Calculated properties

According to LDA, orthorhombic Pca2₁ Hf0.5Zr0.5O2 ((101) film at -1% biaxial strain, one quasi-random Hf16Zr16O64 cell, single domain, axis 1 the long one and 3 along the polarization as counted from fluorite) (remark: not checked against measurements) has a piezoelectric constant e33 of -1.76 C/m², a piezoelectric constant e31 of -1.16 C/m², a piezoelectric constant e32 of -1.67 C/m², a piezoelectric constant e15 of -0.17 C/m² and a piezoelectric constant e24 of 0.72 C/m².
According to LDA, the polar Pca2₁ phase of Hf0.5Zr0.5O2 with 3.12 cat.% Be and compensating vacancies on 1.56% of O sites ((001) film at -2% biaxial strain, one quasi-random Zr16Hf15BeO63 cell, single domain, axis 1 the long one and 3 along the polarization as counted from fluorite) (remark: not checked against measurements; functionals disagree widely) has a piezoelectric constant e33 of -1.34 C/m².
According to HSE, polar orthorhombic (Pca21) Hf0.75Zr0.25O2 with Ga on 6.25% of the cation sites and compensating vacancies on 1.56% of the O sites (stress-free, one quasi-random Hf23Zr7Ga2O63 cell, single domain, axis 1 the long one and 3 along the polarization as counted from fluorite) (remark: not checked against measurements) has a piezoelectric constant e33 of -1.21 C/m², a piezoelectric constant e31 of -2.06 C/m², a piezoelectric constant e32 of -1.51 C/m², a piezoelectric constant e15 of -0.38 C/m² and a piezoelectric constant e24 of 0.70 C/m².
At the r²SCAN level, the polar Pca2₁ phase of Hf0.5Zr0.5O2 with 6.25 cat.% Gd and compensating vacancies on 1.56% of O sites ((001) film at -2% biaxial strain, one quasi-random Hf15Zr15Gd2O63 cell, single domain, axis 1 the long one and 3 along the polarization as counted from fluorite) (remark: not checked against measurements) shows a piezoelectric constant e33 of -0.80 C/m², a piezoelectric constant e31 of -0.78 C/m², a piezoelectric constant e32 of -1.68 C/m², a piezoelectric constant e15 of -0.03 C/m² and a piezoelectric constant e24 of 0.79 C/m².
According to LDA, GaN (wurtzite), Sr content 4.17% and Si content 4.17% of cation sites (stress-free, one quasi-random Ga44Sr2Si2N48 cell, single domain) (remark: not checked against measurements) has a piezoelectric constant e33 of 0.80 C/m², a piezoelectric constant e31 of -0.43 C/m², a piezoelectric constant e15 of -0.35 C/m² and a piezoelectric constant e31,f of a clamped film of -0.65 C/m².
At the GGA-PBEsol level, polar orthorhombic (Pca21) ZrO2 with Y on 12.5% of the cation sites and compensating vacancies on 3.12% of the O sites ((111) film at 0% biaxial strain, one quasi-random Zr28Y4O62 cell, single domain, axis 1 the long one and 3 along the polarization as counted from fluorite) (remark: not checked against measurements; a more distorted form of the stress-free polar phase is lower) shows a piezoelectric constant e33 of -0.87 C/m², a piezoelectric constant e31 of -0.25 C/m², a piezoelectric constant e32 of -1.09 C/m², a piezoelectric constant e15 of 0.03 C/m² and a piezoelectric constant e24 of 0.82 C/m².
According to r²SCAN+rVV10, AlN (wurtzite), Er content 50% of cation sites (stress-free, one quasi-random Al24Er24N48 cell, single domain) (remark: not checked against measurements) has a piezoelectric constant e33 of 2.64 C/m², a piezoelectric constant e31 of -0.73 C/m², a piezoelectric constant e15 of -0.24 C/m² and a piezoelectric constant e31,f of a clamped film of -2.55 C/m².
At the r²SCAN level, ZrO2 (polar orthorhombic, No. 29) doped with Zn and Mo on 3.12% and 3.12% of the cation sites respectively (stress-free, one quasi-random Zr30ZnMoO64 cell, single domain, axis 1 the long one and 3 along the polarization as counted from fluorite) (remark: not checked against measurements) shows a piezoelectric constant e33 of -2.18 C/m², a piezoelectric constant e31 of -3.60 C/m², a piezoelectric constant e32 of -2.69 C/m², a piezoelectric constant e15 of -0.46 C/m² and a piezoelectric constant e24 of 0.67 C/m².
According to r²SCAN, polar orthorhombic (Pca21) Hf0.5Zr0.5O2 with La on 12.5% of the cation sites and W on 6.25% of the cation sites (stress-free, one quasi-random Hf13Zr13La4W2O64 cell, single domain, axis 1 the long one and 3 along the polarization as counted from fluorite) (remark: not checked against measurements) has a piezoelectric constant e33 of -1.93 C/m², a piezoelectric constant e31 of -2.97 C/m², a piezoelectric constant e32 of -1.39 C/m², a piezoelectric constant e15 of -0.31 C/m² and a piezoelectric constant e24 of 0.28 C/m².
At the HSE level, GaN (wurtzite), Ca content 8.33% and Zr content 8.33% of cation sites (stress-free, one quasi-random Ga40Ca4Zr4N48 cell, single domain) (remark: not checked against measurements) shows a piezoelectric constant e33 of 1.10 C/m², a piezoelectric constant e31 of -0.44 C/m², a piezoelectric constant e15 of -0.30 C/m² and a piezoelectric constant e31,f of a clamped film of -0.84 C/m².
At the GGA-PBEsol level, Hf0.5Zr0.5O2 (polar orthorhombic, No. 29) doped with Ga and Ta on 3.12% and 3.12% of the cation sites respectively (stress-free, one quasi-random Hf15Zr15GaTaO64 cell, single domain, axis 1 the long one and 3 along the polarization as counted from fluorite) (remark: not checked against measurements) shows a piezoelectric constant e33 of -1.53 C/m², a piezoelectric constant e31 of -1.90 C/m², a piezoelectric constant e32 of -1.69 C/m², a piezoelectric constant e15 of -0.30 C/m² and a piezoelectric constant e24 of 0.75 C/m².
According to GGA-PBEsol, wurtzite AlN with Mg on 4.17% of the cation sites and Si on 4.17% of the cation sites (stress-free, one quasi-random Al44Mg2Si2N48 cell, single domain) (remark: not checked against measurements) has a piezoelectric constant e33 of 1.57 C/m², a piezoelectric constant e31 of -0.63 C/m², a piezoelectric constant e15 of -0.34 C/m² and a piezoelectric constant e31,f of a clamped film of -1.11 C/m².